r2SCAN meta-GGA gives Ca2HfS4 (space group Pbam) a bulk modulus of 64 GPa.
r2SCAN meta-GGA predicts that HfTi2N2 (space group Immm) has a bulk modulus of 213 GPa.
r2SCAN meta-GGA gives Sr3In2O5Se (space group P4/mmm) a bulk modulus of 87 GPa.
GAM gives Al3MoRu2 (space group P4/mmm) a bulk modulus of 191 GPa.
r2SCAN meta-GGA predicts that HfZr2N3 (space group P21/m) has a bulk modulus of 267 GPa.
GGA-PBEsol gives TaHg3 (space group P-6m2) (using the TaAu3 cell parameters) a bulk modulus of 240 GPa.
PET-OMat-S (machine-learned potential) gives CoAgSn2 (space group P-3m1) a bulk modulus of 77 GPa.
r2SCAN meta-GGA predicts that NaLiNb2Se4 (space group P-3m1) has a bulk modulus of 71 GPa.
GGA-PBEsol gives Pt5CdSi (space group P4/mmm) a bulk modulus of 223 GPa.
PET-OMAD-S (machine-learned potential) predicts that Ga4Al2As3Bi3 (space group P3m1) (on the lattice of Ga4Al2As3Sb3) has a bulk modulus of 61 GPa.
GGA-PBEsol predicts that Zr3TiBi4 (space group P3m1) has a bulk modulus of 89 GPa.
PET-OMat-S (machine-learned potential) gives CaPt4Ag (space group F-43m) a bulk modulus of 142 GPa.
r2SCAN meta-GGA gives CoB (cobalt monoboride) (space group I41/amd) a bulk modulus of 316 GPa.
GGA-PBEsol predicts that UCoSb2 (space group P4/nmm) (remark: not the ground state) has a bulk modulus of 105 GPa.
GGA-PBEsol gives CoAl2 (space group I4/mmm) a bulk modulus of 152 GPa.
PET-MAD-S 1.6 (machine-learned potential) gives MgHg2WN4 (space group I-42m) a bulk modulus of 108 GPa.
r2SCAN meta-GGA predicts that GdYIn2Al4 (space group P4/mmm) has a bulk modulus of 71 GPa.
PET-OMAD-S (machine-learned potential) predicts that SrCaPd2Al4Si2 (space group C2) has a bulk modulus of 82 GPa.
GGA-PBEsol predicts that Au4Li4Ge (space group I4/mmm) has a bulk modulus of 70 GPa.
MACE-MPA-0 (machine-learned potential) predicts that ZrAg5 (space group P4/mmm) has a bulk modulus of 86 GPa.
MACE-MPA-0 (machine-learned potential) gives CrRhF6 (space group P-31c) a bulk modulus of 57 GPa.
PET-OMat-S (machine-learned potential) predicts that AuInSTe (space group R3m) has a bulk modulus of 46 GPa.
MACE-MPA-0 (machine-learned potential) predicts that BaPbO2 (space group P4/mmm) (using the BaCaO2 cell parameters) has a bulk modulus of 113 GPa.
DFT-LDA predicts that W3ZrS8 (space group P-6m2) has a bulk modulus of 67 GPa.